Calculated properties

Compound & Symmetry & Case & Theory & Remark & Result \\
\hline
hydroxyl-terminated α-Al$_2$O$_3$(0001) at a bridging OH coverage of 15.3 nm⁻² & - & surface O atom (bonded to 2 Al, and to Zr of the adsorbate; level with the adsorbate-free surface's top heavy atom; one of 3 alike) beside the adsorbed product of the step O-H* + (O)2ZrCl2* → (O)3ZrCl* + HCl (earlier: ZrCl4 binds at O-H and loses Cl as HCl, then the grafted group loses Cl as HCl to another O-H), surface coverage 0.73 nm⁻² & r2SCAN+rVV10 & the product may have lower forms & shortest bond length O-Al 1.82 Å; longest bond length O-Al 1.94 Å; bond length O-Zr (to the adsorbate) 1.93 Å \\
monoclinic HfO$_2$ & P2$_1$/c & complex formed by the Cu interstitial and a substitutional Ca impurity at the Hf site (Cu$_{\mathrm{i}}$–Ca$_{\mathrm{Hf}}$), charge 0, spin 1/2, about C1 symmetry, nucleus: Hf with 7 O at 2.00 to 2.27 Å, 3.74 Å from the atom with the most spin & PBEsol on HSE06 geometries & hardly checked against measurements for such a metal; the isotropic part lacks core polarization & isotropic ¹⁷⁷Hf hyperfine coupling a 4.61 MHz; axial ¹⁷⁷Hf hyperfine coupling b (A∥ = a + 2b) 1.05 MHz \\
BiSbTe$_3$ & P2/m & substitutional vanadium impurity at the Sb site, alloy with ordered site occupancies & r2SCAN+rVV10 & - & Bader charge of the V atom (defect charge 0) 1.17 e; Bader charge of the V atom (defect charge -1) 1.07 e \\
BN & P6$_3$mc & wurtzite, (0001)[1-100] shear, all other stress components relaxed & PBEsol & - & true shear stress (at 1.4% shear strain) 4.66 GPa; true shear stress (at 3.5% shear strain) 11.6 GPa; true shear stress (at 7% shear strain) 23.0 GPa; true shear stress (at 10.5% shear strain) 33.8 GPa; true shear stress (at 14% shear strain) 43.8 GPa; true shear stress (at 17.5% shear strain) 52.8 GPa \\
baddeleyite (ZrO$_2$) & - & complex formed by a substitutional N impurity at the O site and a substitutional La impurity at the Zr site (N$_{\mathrm{O}}$–La$_{\mathrm{Zr}}$), charge +1, spin 1/2, on the O site with 3 Zr at a mean 2.09 Å, about C1 symmetry, nucleus: N with 1 O at 1.38 Å, 2 Zr at 2.18 to 2.31 Å and 1 La at 2.94 Å, part of the defect and with the most spin & HSE06 & - & principal ¹⁴N hyperfine value (smallest in size) -6.71 MHz; principal ¹⁴N hyperfine value (middle in size) -9.56 MHz; principal ¹⁴N hyperfine value (largest in size) 111 MHz; core-polarization part of the isotropic ¹⁴N hyperfine coupling -39.8 MHz \\
the reaction SiH3N(CH3)2* → N(CH3)2* + SiH3* on Si-terminated CoSi2(111) precovered with 9.0 Cl per nm² & - & 1.12 nm² cell & optB88-vdW//rev-vdW-DF2 & the same calculation in rev-vdW-DF2 missed its lab check on clean surfaces' barriers; the surface itself rearranges; the layer rearranges into a higher form than its reference, and a lower one may exist; may include a further rebuilding of the surface; a lower path may have been missed; no saddle, and the path may rise further & energy of the proposed path's top above the adsorbed reactant 2.50 eV; energy of the proposed path's top relative to the gas-phase reactant 1.96 eV \\
w-AlN & - & complex formed by a vacancy on the Al sublattice and a substitutional Si impurity at the Al site (V$_{\mathrm{Al}}$–Si$_{\mathrm{Al}}$), charge -2, C1 symmetry, local vibrational mode: the only one, mainly a stretch of N-Si & PBEsol at r2SCAN's lattice & - & harmonic wavenumber 973 cm-1 \\
H interstitial near the polar-face interfaces of SiO$_2$ on 4H-SiC, model 3 & - & 1.7 Å into the 4H-SiC from interface 1, the Si face, (0001), of 4H-SiC against SiO2, bonded to 1 C at charge +1, bonded to 3 Si at charge -1 & HISS & one site in one model; shallow levels aren't counted & stable charge with the Fermi level at the VBM of 4H-SiC 1 e; stable charge with the Fermi level at the CBM of 4H-SiC -1 e \\
alpha-cristobalite SiO$_2$ (101) surface carrying 4.9 × 10¹⁴ single silanols/cm² & - & band of the torsion of OH bonded to Ta (mixed with the Ta-O stretch of OH bonded to Ta; the higher in wavenumber of 2 such; one mode per cell) at the reacting site before the step Ta-O-H* + HfCl4 → Ta-O-HfCl3* + HCl (earlier: TaCl5 binds at O-H and loses Cl as HCl, then H2O replaces the grafted group's Cl with OH, releasing HCl (four times)), 1.6 nm² per periodic cell & rev-vdW-DF2 & such values missed their lab check in r2SCAN+rVV10; less sure, as it couples to atoms that were held & harmonic wavenumber 761 cm-1 \\
bare Pt(111) & - & C atom (in CO; bonded to O, and to 3 Pt of the surface) of the adsorbed product of the step CCTBA → CO* + C11H10Co2O5* (CCTBA dissociates at its Co-C bond), coverage 0.94 per nm² & r2SCAN ΔSCF on r2SCAN+rVV10 geometries & not checked against measurements; the program warned about the relaxation's electronic state; the product may have lower forms & core-level C 1s binding-energy shift (relative to C bonded to O and Co in gaseous CCTBA, a mean over 6 such atoms, after adding the adsorbate-free surface's work function) -1.71 eV; initial-state part of the C 1s shift (relative to C bonded to O and Co in gaseous CCTBA, a mean over 6 such atoms, after adding the adsorbate-free surface's work function) 0.96 eV; final-state (screening) part of the C 1s shift (relative to C bonded to O and Co in gaseous CCTBA, a mean over 6 such atoms, after adding the adsorbate-free surface's work function) -2.67 eV \\
bixbyite Y$_2$O$_3$ & - & substitutional Co impurity at the Y site (Co$_{\mathrm{Y}}$), charge +2, spin 3, on the Y site with 6 O at a mean 2.28 Å, about C1 symmetry, nucleus: O with 1 Co at 1.83 Å and 3 Y at 2.40 to 2.46 Å, 1.83 Å from the atom with the most spin & HSE06 & a lower, rearranged state exists & principal ¹⁷O hyperfine value (smallest in size) -8.63 MHz; principal ¹⁷O hyperfine value (middle in size) -9.61 MHz; principal ¹⁷O hyperfine value (largest in size) -18.7 MHz; core-polarization part of the isotropic ¹⁷O hyperfine coupling 8.80 MHz \\
single Re atom adsorbed on the pristine β-Mo$_2$N(001) surface & - & - & r2SCAN+rVV10 & this method missed its lab check on barriers; the adatom is metastable, as it's lower once it enters or rearranges the surface; functionals disagree on its spin; the slab's magnetism may be an artefact & hopping diffusion barrier in the easiest direction 1.081 eV \\
interstitial H near the Si$_2$N$_2$O/Si(001) interface & - & 0.4 Å inside a-Si$_2$N$_2$O from interface 2, N coordination number 1 (q = +1) and 1 (q = -1) & TASK & one site in one model; shallow levels aren't counted & stable charge across the gap of Si 1 e \\
Co adatom on Al(110) & - & - & transition-state theory on r2SCAN+rVV10 & this method missed its lab check on barriers; the adatom is metastable, as it's lower once it enters or rearranges the surface & rate per path of hopping in the easiest direction (25 °C) 7.2 s⁻¹; rate per path of hopping in the easiest direction (100 °C) 1800 s⁻¹; rate per path of hopping in the easiest direction (250 °C) 980000 s⁻¹; rate per path of hopping in the easiest direction (400 °C) 3.2e+07 s⁻¹ \\
TaC & Fm-3m & interstitial P diffusion, at the energy minimum P displaces one C atom and sits on its lattice site & r2SCAN + harmonic transition-state theory & not checked against measurements; the small cell strains the interstitial, raising its energy; the small cell strains the saddle, raising its energy; most of the impurity would be trapped at vacancies, so a measured diffusivity would be lower; reaching this path from the most stable site may cost more & log10 of the diffusivity in m²/s (100 °C) -44.8; log10 of the diffusivity in m²/s (400 °C) -28.2; log10 of the diffusivity in m²/s (800 °C) -20.6; activation energy of diffusion (Arrhenius slope at 400 °C) 2.75 eV; log10 of the diffusion prefactor D0 in m²/s (400 °C) -7.6 \\
amorphous Ga-Zn mixed oxide with a molar Ga-to-Zn ratio of 2:1 & - & O atom (neighbours Ga at 1.86 Å (which has 4 O), Ga at 1.89 Å (4 O), Ga at 1.95 Å (3 O); 3.18 Å from the defect) at an O vacancy (charge 0; the missing O was bonded to 2 Ga and 1 Zn; nearest metals Zn at 1.6 Å, Ga at 1.7 Å, Ga at 2.4 Å, Ga at 3.1 Å and Ga at 3.2 Å), broadening = 1 eV, energy calibrated to expt. ZnO peak & r2SCAN with a full core hole & such values missed their lab check; a learned potential made the glass & onset of the O K-edge absorption (where the cross-section reaches 0.25 Mb) 532.64 eV; centroid of the O K-edge absorption (over 528 to 548 eV) 538.60 eV; peak energy of the O K-edge absorption (1st of 2 peaks) 535.4 eV; peak energy of the O K-edge absorption (2nd of 2 peaks) 545.0 eV \\
HfN & Fm-3m & free-standing 0.9 nm thick (100) film, 4-atomic-layer-thick film & r2SCAN & not checked against measurements & excess energy over the bulk crystal (0 K) 0.277 eV/atom; excess energy per nominal surface area (0 K) 1.75 J/m² \\
VSi$_2$ & P6$_2$22 & complex formed by a vacancy on the vanadium sublattice and the C interstitial (v$_{\mathrm{V}}$–C$_{\mathrm{i}}$), in a hole beside the vacant site & RPBE + defect scattering theory & not checked against measurements; only the initial slope, as a whole at.% may add far less & residual resistivity in the dilute limit (averaged over directions) 84.3 μΩ cm per at.% \\
amorphous HfO2 on amorphous InGaZn4O7 & - & O atom (bonded to 1 H at 1.00 Å and 2 Hf at 2.07 to 2.21 Å; bonded to the added H; 2.2 Å into the amorphous HfO2 from the interface) at an O vacancy with added 2 H (charge +4; 1.8 Å into the amorphous HfO2 from the interface) in a stack & PBEsol ΔSCF on HSE06 geometries & atoms' shifts narrowly missed their lab check; one small model of the interface; includes a wider rearrangement of the stack; the passivant doesn't stay bonded at the defect & core-level O 1s binding-energy shift (relative to the mean line inside the amorphous HfO2 without the defect) 2.12 eV; initial-state part of the O 1s shift (relative to the mean line inside the amorphous HfO2 without the defect) 1.47 eV; final-state (screening) part of the O 1s shift (relative to the mean line inside the amorphous HfO2 without the defect) 0.65 eV \\
Ta$_2$N & P-31m & B interstitial (B$_{\mathrm{i}}$), other low-energy position, B in place of a host N pushed off-site, B neighbors Ta ×6 and N ×1, B offset 0.13 Å from the nearest regular N lattice site & r2SCAN & rough, from a coarse k-mesh & relaxation volume 6.0 Å³ \\
clean, distorted cubic TaN(100) surface & - & Sn atom (in C6H18N3Sn; bonded to 3 N, and to Ta of the surface) of reacted Sn(NMe2)4 (split into C6H18N3Sn (on Ta) and C2H6N (on Ta)), surface coverage 0.65 nm⁻² & r2SCAN ΔSCF on r2SCAN+rVV10 geometries & not checked against measurements; the thin slab distorts; the surface is metastable, as it has a lower form; the slab is probably too thin, so it may be 0.4 eV off; other products may be lower & core-level Sn 3d5/2 binding-energy shift (relative to Sn bonded to 4 N in gaseous Sn(NMe2)4, after adding the adsorbate-free surface's work function) -1.63 eV; initial-state part of the Sn 3d5/2 shift (relative to Sn bonded to 4 N in gaseous Sn(NMe2)4, after adding the adsorbate-free surface's work function) 0.52 eV; final-state (screening) part of the Sn 3d5/2 shift (relative to Sn bonded to 4 N in gaseous Sn(NMe2)4, after adding the adsorbate-free surface's work function) -2.15 eV \\
van der Waals heterostructure of monolayer InSe on polar monolayer Ga$_2$Te$_3$ (α-In$_2$Se$_3$ structure) & - & 1×1 InSe overlayer on the sixfold side of a 1×1 polar layer strained to match it, polarization directed away from the overlayer & optB86b-vdW & not checked against measurements; rough, as the gap is nearly or fully closed; sensitive to the choice of valence shells & interlayer binding energy 20.25 meV/Å²; interlayer spacing between the facing atomic planes 3.120 Å \\
gas-phase dissociation PtCl2(tmeda) → PtCl(tmeda) + Cl & - & tmeda: tetramethylethylenediamine & r2SCAN-D4//ωB97X-D3(BJ) & not checked against measurements & bond dissociation energy at 0 K 4.08 eV \\
gas-phase dissociative ionization e⁻ + GaMe2(NMe3) → GaMe2⁺ + NMe3 + 2 e⁻ & - & - & CCSD(T)//ωB97X-D3(BJ) & not checked against measurements & thermochemical threshold energy at 0 K 6.81 eV \\
Si-terminated CoSi$_2$(111)/N-terminated TaN(0001) (WC type) coincidence interface with Ti on the Co site & - & 0.86 nm² of interface per solute atom, surface cell ratio 7:12, relative rotation 10.9°, residual TaN strain -2.2% / -2.2% & RPBE & the same calculation in r2SCAN missed its lab check; an idealized interface, with no sites tried inside the TaN; a lower structure may exist; the clean interface may be only metastable; the conductor would break within itself first; the fracture surfaces are metastable & Rice-Wang change in the work of separation per solute atom (negative if embrittling) (solute on the TaN fracture surface) -0.75 eV \\
bare (10-10) β-Si$_3$N$_4$ & - & surface N atom (bonded to 4 Si; 1.9 Å below the adsorbate-free surface's top heavy atom) beside intact adsorbed acetic acid, surface coverage 0.76 nm⁻² & r2SCAN+rVV10 & at best metastable, as a reacted form is lower; a bond of the surface opens & shortest bond length N-Si 1.85 Å; longest bond length N-Si 2.01 Å \\
a-Si:H with 10 at.% H (H$_{12}$Si$_{108}$ model) & - & one Xe atom, at one cell's bottleneck, in a ring of 15 Si atoms, centred 1.26 Å from the nearest atom of the undisturbed glass, closest contact Xe to H 2.64 Å, at the transition state & r2SCAN+rVV10 & a learned potential made the glass & harmonic wavenumber of the guest with the glass held still (highest mode) 140 cm-1; harmonic wavenumber of the guest with the glass held still (2nd highest mode) 80 cm-1 \\
Sc(Me-amd)3 adsorbed on Al/Sc-terminated Al3Sc(111) precovered with 10.3 Sc per nm² & - & 2.03 nm² cell, Me-amd: N,N'-dimethylacetamidinate & r2SCAN+rVV10//rev-vdW-DF2 & the same calculation in rev-vdW-DF2 missed its lab check on clean surfaces; the surface itself rearranges & adsorption energy (negative if bound) -7.13 eV; change in adsorption energy from the clean surface (positive if weaker) -4.40 eV \\
polar orthorhombic (Pca21) ZrO$_2$ with Be on 3.12% of the cation sites and compensating vacancies on 1.56% of the O sites & - & (111) film, -2% biaxial strain, one Zr$_{31}$BeO$_{63}$ SQS & r2SCAN+rVV10 & - & mean polar displacement of the anions from their fluorite sites 0.286 Å \\
Si(001)-(2×1) with SB steps having rebonded edges and H passivation away from the reaction site & - & reaction C2H4(g) → C2H4* (addition to dangling bonds; one C atom bonds to each site) at the two atoms of the upper terrace's last dimer (bare Si and bare Si), in-plane supercell area 4.73 nm² & transition-state theory on HSE06-D3(BJ)//r2SCAN+rVV10 & r2SCAN+rVV10 missed its lab check on barriers & log10 of the rate of crossing the barrier in s⁻¹ (from the gas at 1 Torr, per free site, 400 °C) 4.7; log10 of the rate of crossing the barrier in s⁻¹ (from the gas at 1 Torr, per free site, 600 °C) 4.1; log10 of the rate of crossing the barrier in s⁻¹ (from the gas at 1 Torr, per free site, 800 °C) 3.7; log10 of the rate of crossing the barrier in s⁻¹ (from the gas at 1 Torr, per free site, 1000 °C) 3.5 \\
the aqueous equilibrium [Au(C2H3N3)(H2O)3]³⁺ + C2H3N3 ⇌ [Au(C2H3N3)2(H2O)2]³⁺ + H2O & - & ligand, in any protonation state: 1,2,4-triazole & ωB97M-V/SMD//B3LYP-D4 with 12 explicit outer waters & this method missed its lab check; the method's mean absolute error on like measurements is 2.5 log units & log10 of the binding constant at 25 °C 9.5; standard Gibbs energy of reaction at 25 °C -54.2 kJ/mol \\
monoclinic (P21/c) ZrO2 with La on 3.12% of the cation sites and H on 1.56% of the anion sites & - & stress-free, one quasi-random Zr31LaO63H cell & HSE06 & not checked against measurements & shortest edge of the pseudocubic cell 5.167 Å; middle edge of the pseudocubic cell 5.210 Å; longest edge of the pseudocubic cell 5.334 Å \\